First-principles data

tetragonal LiTl2AgSe4 in I-4 by r2SCAN+rVV10 -> electron DOS mass m_de 0.077 m₀, CB effective density of states at 300 K 5.3e+17 cm⁻³, energy separation between the two lowest conduction bands 1.72 eV, m_h 0.83 m₀, hole density-of-states effective mass 2.0 m₀, VB effective density of states at 300 K 7.2e+19 cm⁻³
orthorhombic Au4Ge in Cmmm by r²SCAN -> Au 5d PDOS at E_F (states/eV/Au atom) 0.11, Ge 4s PDOS at E_F (states/eV/Ge atom) 0.10, Ge 4p PDOS at E_F (states/eV/Ge atom) 0.49
orthorhombic Lu5Pd2In4 in Pbam by r²SCAN -> 5d orbital population per Lu atom (occupied states) 2.1, centre of gravity of the occupied Lu 5d states with respect to the Fermi energy -2.47 eV, 4f orbital population per Lu atom (occupied states) 14, centre of gravity of the occupied Lu 4f states with respect to the Fermi energy -5.33 eV, 4d orbital population per Pd atom (occupied states) 9.2, centre of gravity of the occupied Pd 4d states with respect to the Fermi energy -3.80 eV
tetragonal LaMnFeP2 in I-4m2 by r²SCAN -> bulk modulus K 81 GPa
CaCoGa2 in Cmcm by r²SCAN -> average partial charge on calcium by Bader partitioning 1.36 e, average partial charge on cobalt by Bader partitioning -0.73 e, average partial charge on gallium by Bader partitioning -0.32 e
monoclinic LaPuBr5 in P21/m by r2SCAN+rVV10 shifted to the HSE06 gap -> refractive index n (λ → ∞) 2.62, high-frequency relative permittivity 6.86, n(589 nm) 1.94, optical birefringence (λ → ∞) 0.676, birefringence Δn at 589 nm 0.208, photon energy hν at the 1 per micron onset of direct absorption 0.67 eV
orthorhombic Sc4AuSbO in Cmcm by r²SCAN -> Sc 3d PDOS at E_F (states/eV/Sc atom) 0.46, Au 5d PDOS at E_F (states/eV/Au atom) 0.038, Sb 5s PDOS at E_F (states/eV/Sb atom) 0.009, Sb 5p PDOS at E_F (states/eV/Sb atom) 0.048, O 2p PDOS at E_F (states/eV/O atom) 0.023
tetragonal Y2Au2Al in P4/mbm by r²SCAN -> 4d orbital population per Y atom (occupied states) 2.1, centre of gravity of the occupied Y 4d states with respect to the Fermi energy -2.60 eV, 5d orbital population per Au atom (occupied states) 9.5, centre of gravity of the occupied Au 5d states with respect to the Fermi energy -5.29 eV, 3p orbital population per Al atom (occupied states) 2.5, centre of gravity of the occupied Al 3p states with respect to the Fermi energy -2.24 eV